[r²SCAN] V₆CuAl₅ (Immm, no. 71): log moment slope with log volume = 1.77, hydrostatic bulk modulus = 123 GPa